Computed values

Task: estimate the transition-state theory on optB88-vdW//r2SCAN+rVV10 result for the reaction Mo(MeCp)(CO)2(NO) → O* + C8H7MoNO2* (Mo(MeCp)(CO)2(NO) = dicarbonyl(methylcyclopentadienyl)(nitrosyl)molybdenum) at a full inhibitor layer of aniline (bound by aniline → C6H6N* + ½ H2; 4.5 per nm²), less one molecule per cell, on clean (100)-oriented TiN surface (A = 1.78 nm², P = 10 Pa) (remark: not checked against measurements; from a constrained structure, not a true saddle; the top may be a constrained point on the way into the layer; with estimated vibrations).
Answer: log10 of the reaction probability per collision (250 °C) -3.6

Q: What does transition-state theory on rev-vdW-DF2//r2SCAN+rVV10 give for the reaction MoO2Cl2 → MoO2Cl* + Cl* at a full inhibitor layer of 1,3-diisopropylimidazol-2-ylidene (bound by IiPr → C9H15N2* + ½ H2; 2.0 per nm²), less one molecule per cell, on bare molybdenum(110) (A = 1.54 nm², P = 10 Pa) (remark: not checked against measurements; an upper limit; with estimated vibrations)?
A: The log10 of the reaction probability per collision (400 °C) is 0.0.

Q: What does transition-state theory on r2SCAN+rVV10 give for the reaction [C6H5N]H* + SiH2I2 → [C6H5N]SiH2I* + HI at a full inhibitor layer of aniline (bound by aniline → C6H6N* + ½ H2; 2.7 per nm²) on bare tungsten(110) (A = 1.48 nm², P = 10 Pa) (remark: not checked against measurements; from a constrained structure, not a true saddle; with estimated vibrations)?
A: The log10 of the reaction probability per collision (400 °C) is 0.0.

Task: estimate the transition-state theory on HSE06-D3(BJ)//r2SCAN+rVV10 result for the reaction N-H* + SiCl4 → N-SiCl3* + HCl on a-Si3N4 with an areal density of 4.3 per nm² for NH2 and 4.3 per nm² for NH (A = 1.16 nm², P = 10 Pa) (remark: r2SCAN+rVV10 missed its lab check on sticking probabilities; a lower path may exist; an adduct forms first, over the path's highest saddle; its edge-sharing tetrahedra may be unusually reactive; one patch of a glass that a learned potential made; the slab has a lower form).
Answer: log10 of the reaction probability per collision (250 °C) -1.2